Calculated properties

Formula; Method; Remark; Eth (thermochemical, 0 K) [eV]
dissociative attachment process e + GaF3 → F⁻ + GaF2 in the gas phase; ωB97M-V//ωB97X-D3(BJ); not checked against measurements; 1.74